Simulation summary

rev-vdW-DF2//r2SCAN+rVV10 gives CoCp2 adsorbed on bare GaAs(110) (not dissociated, surface concentration 0.74E14 cm-2) (remark: the same calculation in r2SCAN+rVV10 missed its lab check) an Ead (negative values indicate attraction to the surface) of -0.91 eV.
RPBE-D3//r2SCAN+rVV10 gives Si(100)-(2×1) with one NH2 and one H on each dimer (NH2 all on the same side of the row) and adsorbed Mo(CO)6 (not dissociated, surface concentration 0.85E14 cm-2) (remark: not checked against measurements) an Ead (negative values indicate attraction to the surface) of -0.43 eV.
r2SCAN+rVV10//rev-vdW-DF2 gives HCOOH adsorbed on Ir(211) precovered with 12.8 F per nm² (1.09 nm² cell) (remark: the same calculation in rev-vdW-DF2 missed its lab check on clean surfaces) an adsorption energy, with more negative values meaning stronger binding of -1.36 eV and an E_ads − E_ads(clean surface), positive if weaker of -0.02 eV.
HSE06-D3//r2SCAN+rVV10 gives CO adsorbed on bare rutile-phase GeO2(110) (not dissociated, surface concentration 0.93E14 cm-2) (remark: depends on the slab's thickness) an Ead (negative values indicate attraction to the surface) of -0.59 eV.
RPBE//rev-vdW-DF2 gives NH3 adsorbed on Ru(0001) precovered with 1.3 hfac per nm² (1.59 nm² cell, hfac: hexafluoroacetylacetonate) (remark: the same calculation in rev-vdW-DF2 missed its lab check on clean surfaces) an adsorption energy, with more negative values meaning stronger binding of -0.93 eV.
RPBE//rev-vdW-DF2 predicts that Co(iPr-amd)2 adsorbed on Co/Si-terminated CoSi(100) precovered with 5.1 Cl per nm² (1.56 nm² cell, iPr-amd: N,N'-diisopropylacetamidinate) (remark: the same calculation in rev-vdW-DF2 missed its lab check on clean surfaces; includes a transfer of charge that depends on the cell, and is probably overstated; may be bound too weakly, as this method favours another spin) has an adsorption energy, with more negative values meaning stronger binding of 0.07 eV.
rev-vdW-DF2 predicts that Si3H8 adsorbed on Si-terminated PtSi(011) (axes b < a < c) precovered with 5.1 F per nm² (lateral cell area: 1.58 nm²) (remark: this method missed its lab check on clean surfaces; it may split as it lands) has an adsorption energy, with more negative values meaning stronger binding of -0.52 eV and an E_ads − E_ads(clean surface), positive if weaker of -0.03 eV.
HSE06-D3//r2SCAN+rVV10 predicts that Mo(CO)6 adsorbed on amorphous HfO2 with 6.7 F per nm² (coverage 0.84 per nm², intact) (remark: not checked against measurements; one small patch, and a learned potential made the glass; the surface is metastable, as it has a lower form) has an Ead (negative values indicate attraction to the surface) of -1.00 eV.
optB88-vdW//rev-vdW-DF2 gives Mo(PF3)6 adsorbed on Mo(110) precovered with 1.7 PF3 per nm² (1.75 nm² cell) (remark: the same calculation in rev-vdW-DF2 missed its lab check on clean surfaces) an adsorption energy, with more negative values meaning stronger binding of -0.93 eV and an E_ads − E_ads(clean surface), positive if weaker of -0.28 eV.
rev-vdW-DF2//r2SCAN+rVV10 predicts that the HCOOH/m-ZrO2(-111) adsorption system, fluorinated surface with 18.0 fluorine atoms/nm² (not dissociated, surface concentration 0.75E14 cm-2) (remark: not checked against measurements; the surface is metastable, as it has a lower form; a bond of the surface opens) has an Ead (negative values indicate attraction to the surface) of -1.03 eV.
r2SCAN+rVV10 gives adsorbed triethylgallium on an adsorbate-free Al(111) surface (not dissociated, surface concentration 0.91E14 cm-2) (remark: this method missed its lab check; at best metastable, as a reacted form is lower in r2SCAN+rVV10) an Ead (negative values indicate attraction to the surface) of -0.74 eV.
r2SCAN+rVV10//rev-vdW-DF2 gives HMe-amd adsorbed on Al/Ru-terminated RuAl(110) (HMe-amd: N,N'-dimethylacetamidine) (remark: the same calculation in rev-vdW-DF2 missed its lab check; the slab's lower magnetic state isn't used) an adsorption energy, with more negative values meaning stronger binding of -2.29 eV and a formation energy relative to CH4(g), NH3(g) and H2(g) of 2.85 eV.